wurtzite Zn0.67Mg0.33O with Zr on 2.08% of the cation sites and compensating vacancies on 2.08% of the cation sites, stress-free, one quasi-random Zn30Mg16ZrO48 cell, uniform polarization reversal through the layered hexagonal structure / PBEsol (remark: not checked against measurements) / energy barrier for polarization reversal: 33.2 meV per formula unit / end-point energy difference of the switching path (final minus initial) at fixed dopant arrangement: 1.6 meV per formula unit / c-axis spontaneous polarization, half the polarization change on switching: 72.2 μC/cm²
polar o-HfO2 with 6.25% of the cations replaced by Lu and 1.56% of the O sites left vacant as compensation, biaxially strained (-2%) (111) film, single Hf30Lu2O63 SQS, coherent polarization reversal by exchange of the polar and nonpolar spacer layers / HSE06 on r²SCAN+rVV10 geometries (remark: not checked against measurements) / energy barrier for polarization reversal: 52.2 meV per formula unit
calcium- and titanium-codoped wurtzite Al0.67Sc0.33N, with 2.08% and 2.08% of cation sites occupied, respectively, stress-free, one Al30Sc16TiCaN48 SQS, homogeneous ferroelectric reversal along the path through the layered-hexagonal nonpolar reference / HSE06 on r²SCAN+rVV10 geometries (remark: not checked against measurements) / energy barrier for polarization reversal: 75.4 meV per formula unit
Y/V co-substituted Pca2₁ HfO2 (Y on 9.38% of cation sites, V on 9.38% of cation sites), 0 GPa, one Hf26Y3V3O64 quasirandom supercell, spatially uniform +P to −P switching, tetragonal pathway / r2SCAN (remark: not checked against measurements) / energy barrier for polarization reversal: 51.3 meV per formula unit / end-point energy difference of the switching path (final minus initial) at fixed dopant arrangement: 10.1 meV per formula unit / c-axis spontaneous polarization, half the polarization change on switching: 35.6 μC/cm²
polar o-Hf0.5Zr0.5O2 with 6.25% of the cations replaced by Lu and 1.56% of the O sites left vacant as compensation, (111)-oriented film at +2% epitaxial strain, biaxial, one Hf15Zr15Lu2O63 special quasirandom structure, uniform switching through the t-phase / PBEsol (remark: not checked against measurements) / energy barrier for polarization reversal: 30.7 meV per formula unit / end-point energy difference of the switching path (final minus initial) at fixed dopant arrangement: 6.8 meV per formula unit / c-axis spontaneous polarization, half the polarization change on switching: 44.8 μC/cm²
polar orthorhombic (Pca21) HfO2 with Gd on 6.25% of the cation sites and compensating vacancies on 1.56% of the O sites, (001) film at +2% biaxial strain, one quasi-random Hf30Gd2O63 cell, uniform polarization reversal with the polar and spacer layers swapping roles / r²SCAN+rVV10 (remark: not checked against measurements; the path passes a structure below both polar states; probably an upper bound) / energy barrier for polarization reversal: 20.0 meV per formula unit
magnesium- and titanium-codoped wurtzite AlN, with 16.7% and 16.7% of cation sites occupied, respectively, (0001) film biaxially strained by -1%, one Al32Mg8Ti8N48 SQS, P reversal in 48 f.u., lowest path found, path unconstrained / r2SCAN (remark: not checked against measurements) / energy barrier for polarization reversal: 71.8 meV per formula unit
wurtzite ZnO with Li on 16.7% of the cation sites and Sc on 16.7% of the cation sites, stress-free, one quasi-random Zn32Li8Sc8O48 cell, lowest unconstrained path found for polarization reversal in 48 formula units / PBEsol (remark: not checked against measurements) / energy barrier for polarization reversal: 27.1 meV per formula unit
Si/Sn co-substituted Pca2₁ HfO2 (Si on 3.12% of cation sites, Sn on 3.12% of cation sites), 0 GPa, one Hf30SiSnO64 quasirandom supercell, spatially uniform +P to −P switching, cross-plane oxygen motion through Pbcm / PBEsol (remark: not checked against measurements) / energy barrier for polarization reversal: 176.0 meV per formula unit / end-point energy difference of the switching path (final minus initial) at fixed dopant arrangement: 1.7 meV per formula unit / c-axis spontaneous polarization, half the polarization change on switching: 74.0 μC/cm²
polar orthorhombic (Pca21) HfO2 with Se on 1.56% of the anion sites, stress-free, Hf32O63Se cell, uniform polarization reversal with the polar and spacer layers swapping roles / r²SCAN+rVV10 (remark: not checked against measurements) / energy barrier for polarization reversal: 76.7 meV per formula unit / end-point energy difference of the switching path (final minus initial) at fixed dopant arrangement: 28.3 meV per formula unit / c-axis spontaneous polarization, half the polarization change on switching: 52.4 μC/cm²
wurtzite AlN with 33.3% Y on the cation sublattice, (0001) film with εxx = εyy = -3% in the film plane, one Al32Y16N48 SQS supercell, all dipoles reversed together via the layered hexagonal structure / PBEsol (remark: not checked against measurements) / energy barrier for polarization reversal: 457.7 meV per formula unit / end-point energy difference of the switching path (final minus initial) at fixed dopant arrangement: 3.7 meV per formula unit
polar o-ZrO2 with 12.5% of the cations replaced by Sc and 3.12% of the O sites left vacant as compensation, (001) film biaxially strained by -2%, one Zr28Sc4O62 SQS, P reversal in 32 f.u., lowest path found, path unconstrained / HSE06 on r²SCAN+rVV10 geometries (remark: not checked against measurements; the polar phase is strongly distorted; the path passes a structure below both polar states; its saddle is one of uniform reversal) / energy barrier for polarization reversal: 8.0 meV per formula unit
lithium- and tantalum-codoped wurtzite AlN, with 12.5% and 12.5% of cation sites occupied, respectively, stress-free, one Al36Li6Ta6N48 SQS, homogeneous ferroelectric reversal along the path through the layered-hexagonal nonpolar reference / LDA (remark: not checked against measurements) / energy barrier for polarization reversal: 42.5 meV per formula unit / end-point energy difference of the switching path (final minus initial) at fixed dopant arrangement: -37.1 meV per formula unit / c-axis spontaneous polarization, half the polarization change on switching: 108.7 μC/cm²
polar orthorhombic (Pca21) HfO2 with La on 12.5% of the cation sites, Si on 6.25% of the cation sites and compensating vacancies on 3.12% of the O sites, stress-free, one quasi-random Hf26La4Si2O62 cell, uniform polarization reversal with the polar and spacer layers swapping roles / r²SCAN+rVV10 (remark: not checked against measurements; probably an upper bound) / energy barrier for polarization reversal: 58.4 meV per formula unit
polar orthorhombic (Pca21) ZrO2 with Mg on 6.25% of the cation sites and Nb on 12.5% of the cation sites, stress-free, one quasi-random Zr26Nb4Mg2O64 cell, uniform polarization reversal through the tetragonal structure / PBEsol (remark: not checked against measurements) / energy barrier for polarization reversal: 33.0 meV per formula unit / end-point energy difference of the switching path (final minus initial) at fixed dopant arrangement: -6.7 meV per formula unit / c-axis spontaneous polarization, half the polarization change on switching: 53.3 μC/cm²
wurtzite AlN with B on 8.33% of the cation sites and La on 8.33% of the cation sites, stress-free, one quasi-random Al40B4La4N48 cell, lowest unconstrained path found for polarization reversal in 48 formula units / r2SCAN (remark: not checked against measurements) / energy barrier for polarization reversal: 53.5 meV per formula unit
Ti-substituted Pca2₁ HfO2, 12.5% of cation sites, (111) film biaxially strained by 0%, one Hf28Ti4O64 SQS, P reversal in 32 f.u., lowest path found, path unconstrained / r2SCAN (remark: not checked against measurements; the saddle is unconfirmed) / energy barrier for polarization reversal: 26.0 meV per formula unit
phosphorus-substituted AlN in the wurtzite structure at an anion-site concentration of 4.17%, stress-free Al48P2N46 supercell, lowest-barrier unconstrained polarization reversal pathway found in 48 f.u. / LDA (remark: not checked against measurements) / energy barrier for polarization reversal: 94.6 meV per formula unit
HfO2 (polar orthorhombic, No. 29) doped with Sc on 6.25% of cation sites and H on 3.12% of anion sites, 0 GPa, one Hf30Sc2O62H2 quasirandom supercell, spatially uniform +P to −P switching, tetragonal pathway / r2SCAN (remark: not checked against measurements) / energy barrier for polarization reversal: 79.3 meV per formula unit / end-point energy difference of the switching path (final minus initial) at fixed dopant arrangement: 5.8 meV per formula unit / c-axis spontaneous polarization, half the polarization change on switching: 49.9 μC/cm²
polar o-HfO2 with 6.25% of the cations replaced by Y and 1.56% of the O sites left vacant as compensation, biaxially strained (-1%) (111) film, single Hf30Y2O63 SQS, coherent polarization reversal by exchange of the polar and nonpolar spacer layers / LDA (remark: not checked against measurements) / energy barrier for polarization reversal: 59.2 meV per formula unit / end-point energy difference of the switching path (final minus initial) at fixed dopant arrangement: 19.3 meV per formula unit / c-axis spontaneous polarization, half the polarization change on switching: 54.1 μC/cm²
magnesium- and zirconium-codoped wurtzite Al0.75Sc0.25N, with 4.17% and 4.17% of cation sites occupied, respectively, zero stress, single Al32Sc12Zr2Mg2N48 SQS, lowest-energy unconstrained switching path found, 48 f.u. reversed / r2SCAN (remark: not checked against measurements) / energy barrier for polarization reversal: 65.4 meV per formula unit
wurtzite AlN with Be on 25% of the cation sites and Sn on 25% of the cation sites, stress-free, one quasi-random Al24Be12Sn12N48 cell, uniform polarization reversal through the layered hexagonal structure / HSE06 on r²SCAN+rVV10 geometries (remark: not checked against measurements) / energy barrier for polarization reversal: 300.7 meV per formula unit
polar o-ZrO2 with 6.25% of the cations replaced by Sr and 3.12% of the O sites left vacant as compensation, uniform cation-plane-crossing switching path through Pbcm (oxygen crosses), (001) film, ε_biax = +2%, one quasirandom Zr30Sr2O62 cell / r2SCAN (remark: not checked against measurements) / energy barrier for polarization reversal: 138.9 meV per formula unit / end-point energy difference of the switching path (final minus initial) at fixed dopant arrangement: 0.1 meV per formula unit / c-axis spontaneous polarization, half the polarization change on switching: 67.6 μC/cm²
Sn-substituted Pca2₁ Hf0.5Zr0.5O2, 6.25% of cation sites, (111) film biaxially strained by -2%, one Hf15Zr15Sn2O64 SQS, P reversal in 32 f.u., lowest path found, path unconstrained / r2SCAN (remark: not checked against measurements) / energy barrier for polarization reversal: 27.5 meV per formula unit